Compound	Symmetry	Theory	V/N [Å^3/atom]
MgC2	P42/mnm	PET-OMat-S (machine-learned potential)	12.9